Simulation summary

ωB97M-V//r²SCAN+rVV10 with a CCSD(T) cluster correction gives the etch step (*Si)2(*SiH)Si(OH) + HF(g) + HF(g) → (*Si)2SiF(OH) + *SiH2 + HF(g) (HF breaking the Si-Si dimer bond, with a second HF as the proton's relay) on one-OH-one-H-per-dimer Si(100)-(2×1) with all OH on the same side of the row (1.18 nm² cell) (remark: not checked against measurements; the surface is metastable, as it has a lower form) an E_ads of both molecules together before reaction (negative if bound) of -1.28 eV, a net reaction energy including product desorption, relative to the separated reactants of -1.45 eV, a reaction energy to the adsorbed products, referenced to the separated reactants, excluding desorption of -1.90 eV and an E_des(product) of 0.45 eV.
HSE06 predicts that the nitrogen-vacancy–fluorine complex near the interface of Si3N4-capped polar GaN (1.5 Å into the amorphous Si3N4 from interface 1, the Ga face, (0001), of GaN against Si3N4) (remark: one site in one model; shallow levels aren't counted; the defect moves or rebonds away from this site) has an equilibrium charge state with EF = E_VBM of GaN of 2 e and an equilibrium charge state with EF at the conduction band edge of GaN of 0.00 e.
HSE06 at r²SCAN's lattice gives O_N–Y_Al in aluminum nitride (charge -1, C1 but nearly Cs symmetry, atom: the defect's O, with 3 Al and 1 Y as neighbours) a highest single-atom vibrational wavenumber with all other atoms frozen of 745 1/cm.
r²SCAN+rVV10 predicts that a free-standing (-111) slab of monoclinic (P21/c) ZrO2 with 6 cation layers (with 2 H2O taken up on each face, doped with 2 N for O and 1 O vacancy per 44 Å² cell, dopants in the outermost cation layer) (remark: not checked against measurements) has an average bond-vector distortion on doping, cation layer 1 counted from the dopant side of 0.33 Å, an average bond-vector distortion on doping, cation layer 2 counted from the dopant side of 0.05 Å, an average bond-vector distortion on doping, cation layer 3 counted from the dopant side of 0.02 Å, an average bond-vector distortion on doping, cation layer 4 counted from the dopant side of 0.01 Å, an average bond-vector distortion on doping, cation layer 5 counted from the dopant side of 0.00 Å and an average bond-vector distortion on doping, cation layer 6 counted from the dopant side of 0.00 Å.
r²SCAN gives an In atom (with a share of the trapped electrons; neighbours O at 2.15, 2.24, 2.32 and 2.33 Å; nearest metal Zn at 2.67 Å; 1.89 Å from the defect) at an O vacancy with one H 3.7 Å away (charge -1; as H on metal; the missing O was bonded to 2 Ga and 1 Zn; the metals nearest to the vacant site are Zn at 1.4 Å, In at 1.9 Å, Zn at 2.3 Å, Ga at 3.0 Å and Zn at 3.3 Å) in amorphous 1:1:2 indium-gallium-zinc oxide (remark: not checked against measurements; a learned potential made the glass; metals trap two of the electrons, and in HSE06 such forms are almost never as stable as charge +1; without the cell's charged background, about 0.2 eV higher per unit of positive charge; with the core hole its sign may differ) an initial-state ΔBE(In 1s) vs. the In mean in the defect-free film of 0.16 eV and an initial-state In 1s core-level shift (CLS) from the same atom's binding energy in the pristine structure of 0.23 eV.
optB86b-vdW on r²SCAN geometries gives Be diffusing by the vacancy mechanism in tantalum aluminum carbide Ta2AlC (space group P63/mmc) (on Al's site, paired with a vacancy of Al) (remark: not checked against measurements) an Eb(solute–vacancy), with Eb > 0 for attraction of -0.06 eV.
r²SCAN with a full core hole gives an O atom (neighbours Ga at 1.83 Å (which has 4 O), Ga at 1.93 Å (4 O), Ga at 1.97 Å (4 O); 2.11 Å from the defect) at an O vacancy (charge +2; the missing O was bonded to 2 Ga and 1 Zn; nearest metals Ga at 1.8 Å, Zn at 2.5 Å, Ga at 2.6 Å, Ga at 2.7 Å and Ga at 3.4 Å) in amorphous gallium-zinc oxide (1:1 Ga:Zn) (remark: such values missed their lab check; a learned potential made the glass; includes a lasting rearrangement of the glass) an oxygen K-edge absorption threshold shift ΔE relative to the same atom in the absence of the defect of 0.50 eV and a shift in the center of gravity of the O K-edge absorption relative to the same atom without the defect of 0.04 eV.
r²SCAN on HSE06 geometries gives Ga_Hf–V_O in ordered Hf0.5Zr0.5O2 (space group Pc) (polar orthorhombic phase, Hf and Zr in alternate (001) planes, charge -2, spin 1/2, on the O site with 2 Hf and 1 Zr at a mean 2.11 Å, about C1 symmetry, nucleus: Ga with 2 O at 1.97 to 2.04 Å, part of the defect, 3.05 Å from the atom with the most spin) (remark: the isotropic part lacks core polarization; in a test radical the isotropic part was over 25% off the all-electron value) a Fermi contact term for ⁶⁹Ga of 744 MHz and a b(⁶⁹Ga) (axial hf term, A∥ = a + 2b) of 58.8 MHz.
PBEsol gives He hopping between interstitial positions in rutile tin dioxide (path: the lowest for long-range travel along one line, charge 0) (remark: not checked against measurements) a migration energy barrier of 0.12 eV, a pressure derivative of the migration barrier, dE_m/dP of 0.7 Å³, a dE_m/dε for in-plane biaxial strain, (001) plane (ε > 0 in tension) of -16 meV/% and a dE_m/dε (uniaxial stress ∥ [100], tensile ε > 0) of -3 meV/%.
r²SCAN+rVV10 gives a gain peak (mostly the O-H stretch of OH bonded to Hf and Si) in the infrared difference spectrum (after less before, reacting groups only, field normal to the surface, 20 cm-1 line width) of the step Hf-O-H* + GaMe3 → Hf-O-GaMe2* + CH4 (earlier: HfCl4 binds at O-H and loses Cl as HCl, then H2O replaces the grafted group's Cl with OH, releasing HCl (three times)) on α-cristobalite SiO2(101) with 4.9 single silanols per nm² (1.6 nm² cell) (remark: not checked against measurements; the product may have lower forms) an IR intensity gained per cell (single-line equivalent at equal height) of 16 km/mol.
r²SCAN predicts that an O atom (neighbours Zn at 1.91 Å (which has 4 O), Zn at 1.98 Å (5 O), In at 2.06 Å (3 O); 1.89 Å from the defect) at an O vacancy with one H 4.2 Å away (charge -1; as H on metal; the missing O was bonded to 2 In and 2 Zn; the metals nearest to the vacant site are In at 1.6 Å, Zn at 2.0 Å, Zn at 2.5 Å, In at 3.1 Å and Zn at 3.3 Å) in amorphous indium-zinc oxide (1:2 In:Zn) (remark: not checked against measurements; a learned potential made the glass; it may ionize in a larger cell; metals trap two of the electrons, and in HSE06 such forms are almost never as stable as charge +1; without the cell's charged background, about 0.2 eV higher per unit of positive charge; with the core hole its sign may differ) has an initial-state ΔBE(O 1s) vs. the O mean in the defect-free film of -0.87 eV and an initial-state O 1s core-level shift (CLS) from the same atom's binding energy in the pristine structure of -0.71 eV.
ωB97X-D3(BJ) predicts that the reactant complex (RC) for the ligand-exchange reaction ReF6 + Al(C2H5)3 → Re(C2H5)F5 + Al(C2H5)2F in the gas phase (doublet) has a length of the Re–F bond that is cleaved in the reaction of 1.88 Å, a Mayer bond order of the reaction's scissile Re–F bond of 0.82, a length of the Al–C bond that is cleaved in the reaction of 1.97 Å, a Mayer bond order of the reaction's scissile Al–C bond of 1.02, a d(Re–C) for the bond formed by the reaction of 4.13 Å and a Mayer bond order for the rhenium–carbon bond established in the course of the reaction of 0.00.
optB88-vdW on rev-vdW-DF2 geometries gives an ordered monolayer of the carboxylic acid C8H8O2 (R-COOH → RCOO* + ½ H2, R = benzyl) on bare Al(111) (4.15 molecules per nm², 2 per cell) (remark: not checked against measurements; a thicker slab binds a little more weakly) a monolayer formation energy per molecule from the uncoated substrate and the vapor (negative values favorable) of -2.43 eV.
harmonic transition-state theory on optB88-vdW//rev-vdW-DF2 gives the reaction Si3H8* → SiH3SiHSiH3* + H* on Si-terminated Mo5Si3(110) (remark: the same calculation in rev-vdW-DF2 missed its lab check on barriers; it probably has a faster way to split; a reactant or product has no intact minimum) a log10 of the reverse rate constant in s⁻¹ at 300 °C, per site at unit coverages of 1.3.
rev-vdW-DF2 predicts that SiI3OCH3 adsorbed on the Si-terminated NbSi2(10-12) surface pre-covered by 11.7 O nm⁻² (1.53 nm² cell) (remark: this method missed its lab check on clean surfaces; the surface itself rearranges; the layer has a lower arrangement that the search missed; may include a further rebuilding of the surface; it binds differently on the clean surface) has an adsorption energy penalty vs. the clean surface (positive = weaker binding) of 0.00 eV.
HSE06 predicts that Ga vacancy (V_Ga) near the heterojunction of pseudomorphic Al0.5Ga0.5N with GaN(0001) (1.6 Å into the GaN from interface 2, the N face, (000-1), of GaN against Al0.5Ga0.5N, at a site bonded to 4 N) (remark: one site in one model; the defect moves or rebonds away from this site; this method missed its lab check) has an isotropic 14N hyperfine parameter at the most spin-polarized atom in charge state +4 of 31.2 MHz.